First-principles data

Crystal & Symmetry & Method & Debye temperature derived from elastic moduli [K] \\
\hline
Tl3In2Cl2Br3 & Cm & PET-MAD-S 1.6 (machine-learned potential) & 100.2 \\
rhombohedral CdMgS$_4$Zn$_2$ & R3m, rhombohedral & DFT (PBEsol) & 296.1 \\
orthorhombic CdPd$_5$ & Cmmm, orthorhombic & DFT (PBEsol) & 294.7 \\
rhombohedral CsI$_6$LaLiNa & R3, rhombohedral & DFT (PBEsol) & 97.25 \\
orthorhombic MoNi$_3$ & Pmmm, orthorhombic & MACE-MPA-0 (machine-learned potential) & 439.0 \\
orthorhombic Ni$_6$SbTa & Cmmm, orthorhombic & DFT (PBEsol) & 393.1 \\
YTl2BiSe4 & P2/m & DFT (PBEsol) & 193.1 \\
trigonal H$_6$IrPbRb & P3m1, trigonal & DFT (PBEsol) & 170.2 \\
rhombohedral MgO$_6$WZn$_2$ & R3, rhombohedral & DFT (r2SCAN) & 509.6 \\
Ir2NiCuAl4 & Cmmm & DFT (PBEsol) & 431.0 \\
cubic Ba$_2$O$_6$ScZr & Fm$\bar{3}$m, cubic & DFT (PBEsol) & 495.5 \\
tetragonal GeHgNa$_2$Se$_4$ & I$\bar{4}$2m, tetragonal & DFT (PBEsol) & 165.7 \\
KBrCl2 & R-3m & DFT (r2SCAN) & 132.1 \\
hexagonal AcNaTe$_2$ & P6$_3$/mmc, hexagonal & DFT (PBEsol) & 128.1 \\
orthorhombic B$_3$CLa$_2$ & Imm2, orthorhombic & DFT (PBEsol) & 592.8 \\
LaPbS2Cl & P21/m & SevenNet-0+D3(BJ) (machine-learned potential) & 145.4 \\
FrInO2 & I-42d & DFT (PBEsol) & 184.3 \\
rhombohedral ordered Sc$_{0.5}$In$_{0.5}$N & R$\bar{3}$m, rhombohedral & DFT (PBEsol) & 621.7 \\
tetragonal CuIr$_2$Zn & P4mm, tetragonal & r2SCAN+rVV10 & 351.6 \\
hexagonal Li$_2$PSbSr$_2$ & P$\bar{6}$m2, hexagonal & DFT (PBEsol) & 325.3 \\
BeCu2Br4 & I-42m & GFN1-xTB (tight binding) & 175.9 \\
monoclinic Cd$_5$Se$_2$Te$_4$Zn & Cm, monoclinic & Stillinger-Weber (force field) & 212.1 \\
orthorhombic Al$_2$As$_3$In & Imm2, orthorhombic & PET-OMAD-S (machine-learned potential) & 300.5 \\
triclinic Au$_4$Br$_3$ISe$_4$ & P1, triclinic & DFT (PBEsol) & 123.3 \\
orthorhombic PbS$_2$Se$_2$Sn$_3$ & Cmmm, orthorhombic & DFT (PBEsol) & 252.0 \\
rhombohedral LaSeSnY & R3m, rhombohedral & DFT (PBEsol) & 214.9 \\
Al6N2P3As & P3m1 & hybrid DFT (HSE06) & 532.6 \\
cubic BaMg$_3$Te$_4$ & Pm$\bar{3}$m, cubic & DFT (PBEsol) & 223.9 \\
orthorhombic RbTe & Pbam, orthorhombic & DFT (PBEsol) & 140.7 \\
monoclinic B$_4$Nb$_3$W & Cm, monoclinic & DFT (PBEsol) & 703.0 \\
orthorhombic Al$_2$As$_3$Ga$_2$Sb & Cmm2, orthorhombic & MACE-MPA-0 (machine-learned potential) & 289.6 \\
orthorhombic BaCo$_2$Ga$_2$Sn$_4$Sr & Amm2, orthorhombic & DFT (PBEsol) & 243.6 \\